Simulation summary

Calculations on a Fe–vacancy defect pair ($\mathrm{Fe_{Ga}}$–$\mathrm{V_{N}}$) in wurtzite gallium nitride (charge +3, spin 5/2, about C3v symmetry, nucleus: Ga with 4 N at 1.93 to 1.97 Å, 3.29 Å from the atom with the most spin, mean of 6 alike) with DD-PBE0 on HSE06 geometries (remark: the isotropic part lacks core polarization) yield an isotropic ⁶⁹Ga hyperfine coupling a of 10.2 MHz and an axial ⁶⁹Ga hyperfine coupling b (A∥ = a + 2b) of 1.39 MHz.
With PBEsol on HSE06 geometries, we obtain for As on Ga's site in zinc-blende GaAs in F-43m (charge +1, spin 1/2, about Td symmetry, nucleus: Ga with 4 As at 2.45 to 2.46 Å, 4.63 Å from the atom with the most spin, mean of 12 alike) (remark: the isotropic part lacks core polarization) an isotropic ⁶⁹Ga hyperfine coupling a of -0.10 MHz and an axial ⁶⁹Ga hyperfine coupling b (A∥ = a + 2b) of -0.09 MHz.
Calculations on the Ga vacancy in beta-gallium(III) oxide in C2/m, No. 12 (charge +2, spin 3/2, on the Ga site with 4 O at a mean 1.84 Å, about C1 symmetry, nucleus: Ga with 4 O at 1.83 to 1.87 Å, 6.17 Å from the atom with the most spin, mean of 2 alike) with PBEsol on HSE06 geometries (remark: a lower, rearranged state exists; the state is in doubt; the ground state is unsure; the isotropic part lacks core polarization) yield an isotropic ⁶⁹Ga hyperfine coupling a of -13.9 MHz and an axial ⁶⁹Ga hyperfine coupling b (A∥ = a + 2b) of 0.41 MHz.
Calculations on an Al–F defect pair ($\mathrm{Al_{Ga}}$–$\mathrm{F_{i}}$) in IGZO in P2/m, No. 10 (Ga and Zn ordered in rows, charge 0, spin 1/2, about C1 symmetry, nucleus: Ga with 4 O at 1.83 to 1.87 Å, 1.83 Å from the atom with the most spin) with DD-PBE0 on HSE06 geometries (remark: the isotropic part lacks core polarization) yield an isotropic ⁶⁹Ga hyperfine coupling a of -85.9 MHz and an axial ⁶⁹Ga hyperfine coupling b (A∥ = a + 2b) of -1.20 MHz.